First-principles data

CeY₃N₄ (cerium yttrium nitride) (No. 221) by r2SCAN -> B0 152 GPa
Sc3SbSe2 (C2/c) by r2SCAN -> B0 79 GPa
MgAlB₆ (magnesium aluminum boride) (No. 64) by r2SCAN -> B0 147 GPa
GaAl₅Se₆ (gallium aluminum selenide) (No. 12) by r²SCAN+rVV10 -> B0 31 GPa
NaRhSi2O6 (C2/c) by r2SCAN -> B0 137 GPa
O₆P₂Rh (No. 15) by r2SCAN -> B0 45 GPa
Sc2Ru (I4/mmm) by r2SCAN -> B0 87 GPa
Ge₂O₃ (No. 148) by r2SCAN -> B0 41 GPa
InSb3O6(PO4)2 (C2/m) by r²SCAN+rVV10 -> B0 80 GPa
Ca3SbN (Cmcm) by r2SCAN -> B0 52 GPa
As₁₄In₁₉Te₇ (No. 157) by r2SCAN -> B0 37 GPa
Fe-Pd compound Fe₃Pd₄ (No. 12) by r2SCAN -> B0 175 GPa
Rh2PtGe3 (Pnma) by r2SCAN -> B0 173 GPa
GeMgO₃ (No. 62) by r²SCAN+rVV10 -> B0 137 GPa [measured: bulk modulus 229 GPa (perovskite)]
Ba-Y-Pt compound BaY₃Pt₄ (No. 59) by PBEsol -> B0 63 GPa
Ir-Cd compound Ir₂Cd₃ (No. 213) by r2SCAN -> B0 157 GPa
Nb-Co-Al compound Nb₂CoAl₃ (No. 194) by r2SCAN -> B0 163 GPa
Cd₂HgSe₂Te (No. 9) by r²SCAN+rVV10 -> B0 50 GPa
Hf₅NiSb₃ (hafnium nickel antimonide) (No. 193) by r2SCAN -> B0 131 GPa
CuIO₄Te₂ (No. 29) by r²SCAN+rVV10 -> B0 25 GPa
Mo-Ir-Pt compound MoIrPt₇ (No. 42) by r2SCAN -> B0 280 GPa
Be₃CdHg₂Te₈Zn₂ (No. 81) by r²SCAN+rVV10 -> B0 51 GPa
ScInTe₂ (scandium indium telluride) (No. 166) by r2SCAN -> B0 34 GPa
LiSr₇Ir₁₆O₄₈ (lithium strontium iridium oxide) (No. 157) by r2SCAN -> B0 91 GPa
Cu₂Th₃S₇ (copper thorium sulfide) (No. 14) by r2SCAN -> B0 70 GPa
Li-Co-Ni compound LiCoNi (No. 164) by r2SCAN -> B0 94 GPa
Ti-Co-Be compound Ti₄CoBe₃ (No. 166) by r2SCAN -> B0 131 GPa
O3-type FeNaO₂ by r²SCAN+U -> B0 128 GPa
Mg₂ZnO₃ (magnesium zinc oxide) (No. 12) by r2SCAN -> B0 175 GPa
AsHfSi (No. 129) by r2SCAN -> B0 131 GPa
GeKNaO₅Ti (No. 67) by r2SCAN -> B0 87 GPa
Li₄UO₅ (lithium uranium oxide) (No. 87) by r²SCAN+rVV10 -> B0 93 GPa